Ni₁₁Ge₃Si₃ in No. 31; r2SCAN; formation energy -0.38 eV/atom
Cu3PSe4 in I-42m; the study of doping limits (r²SCAN, against HSE06's band edges); Fermi-level limit for hole doping, measured upward from the top of the valence band -1.00 eV; n-type doping limit below the conduction band minimum 0.50 eV
BaLa2SnOS in P4/nmm; PBEsol; K_0 59 GPa
TaW2Mo in Immm, (010) surface; r2SCAN; electron work function 4.69 eV
TiMoAl₂ in No. 123; r2SCAN; average volume per atom 15.4 Å³ per atom
Zn2Si5O12 in C2; r²SCAN+rVV10; density ρ 3.01 g cm⁻³; cohesion energy 5.97 eV/atom
ordered BeTe₀.₂₅Se₀.₇₅ in No. 25, H at an interstitial site; r²SCAN+rVV10, against HSE06's band edges; deepest defect level measured from the nearest band edge 0.94 eV; depth of the donor charge transition level from the CBM 1.72 eV; acceptor level above the VBM 0.94 eV; H⁺ interstitial formation energy at the valence band edge 1.48 eV
Be6CdH12 in R-3; r²SCAN+rVV10; magnetic moment 0.00 Bohr magnetons per atom